[r2SCAN] Sr3Os2Tc2O12 (space group P-4): maximum local magnetic moment = 1.30 μ_B, μ_0M_s = 0.00 T
[r2SCAN] Ba3EuBr4F4 (space group P4mm): maximum local magnetic moment = 6.81 μ_B, μ_0M_s = 0.28 T, energy of the lowest non-ferromagnetic order relative to the ferromagnetic state = 0.0 meV per magnetic atom
[r2SCAN] CsNiO2 (space group C2/c) (remark: the magnetic order is undecided): maximum local magnetic moment = 0.66 μ_B, μ_0M_s = 0.13 T, energy of the lowest non-ferromagnetic order relative to the ferromagnetic state = 0.0 meV per magnetic atom
[r2SCAN] EuCO3 (space group R3m): maximum local magnetic moment = 6.78 μ_B, μ_0M_s = 1.29 T, energy of the lowest non-ferromagnetic order relative to the ferromagnetic state = 3.5 meV per magnetic atom
[r2SCAN] UNpReB6 (space group Pbam): maximum local magnetic moment = 3.07 μ_B, μ_0M_s = 0.00 T, Fermi-level spin polarization magnitude = 0.0 %, energy of the lowest non-ferromagnetic order relative to the ferromagnetic state = -33 meV per magnetic atom
[PBE] Ti4Fe5Sb4 (space group P-43m): maximum local magnetic moment = 0.28 μ_B, μ_0M_s = 0.07 T, Fermi-level spin polarization magnitude = 4 %, energy of the lowest non-ferromagnetic order relative to the ferromagnetic state = 1 meV per magnetic atom
[r2SCAN+U] MnFeF5 (space group P4/n): maximum local magnetic moment = 4.08 μ_B, μ_0M_s = 0.00 T, energy of the lowest non-ferromagnetic order relative to the ferromagnetic state = -101.8 meV per magnetic atom
[r2SCAN] HfFe2Pd5 (space group P4/mmm): maximum local magnetic moment = 3.38 μ_B, μ_0M_s = 0.71 T, Fermi-level spin polarization magnitude = 76 %, energy of the lowest non-ferromagnetic order relative to the ferromagnetic state = 13 meV per magnetic atom
[r2SCAN+U] KNa2Ni3O6 (space group Cm): maximum local magnetic moment = 1.01 μ_B, μ_0M_s = 0.00 T, energy of the lowest non-ferromagnetic order relative to the ferromagnetic state = -5 meV per magnetic atom
[PBE] LuUAl4 (space group F-43m): maximum local magnetic moment = 2.31 μ_B, μ_0M_s = 0.00 T, Fermi-level spin polarization magnitude = 0.0 %, energy of the lowest non-ferromagnetic order relative to the ferromagnetic state = -8 meV per magnetic atom
[r2SCAN] RbSrPa2O6 (space group P2_1/m) (remark: the magnetic order is undecided): maximum local magnetic moment = 0.40 μ_B, μ_0M_s = 0.07 T, Fermi-level spin polarization magnitude = 100 %, energy of the lowest non-ferromagnetic order relative to the ferromagnetic state = 0.0 meV per magnetic atom
[r2SCAN+U+rVV10] WOCl3 (space group C2): maximum local magnetic moment = 0.39 μ_B
[r2SCAN] HfMnAs (space group Pnma): maximum local magnetic moment = 2.92 μ_B, μ_0M_s = 0.00 T, Fermi-level spin polarization magnitude = 0.0 %, energy of the lowest non-ferromagnetic order relative to the ferromagnetic state = -14.6 meV per magnetic atom
[r2SCAN] Sm4YbNi2B6 (space group R-3m) (remark: 4f moments left out; the magnetic order is undecided): maximum local magnetic moment = 0.18 μ_B, μ_0M_s = 0.01 T, Fermi-level spin polarization magnitude = 25 %, energy of the lowest non-ferromagnetic order relative to the ferromagnetic state = 0.0 meV per magnetic atom
[r2SCAN+U] Rb3Co4O8 (space group C2): maximum local magnetic moment = 2.86 μ_B, μ_0M_s = 0.04 T, energy of the lowest non-ferromagnetic order relative to the ferromagnetic state = -371 meV per magnetic atom
[r2SCAN+U] LiV2F6 (space group P321): maximum local magnetic moment = 2.16 μ_B, μ_0M_s = 0.59 T, energy of the lowest non-ferromagnetic order relative to the ferromagnetic state = 11 meV per magnetic atom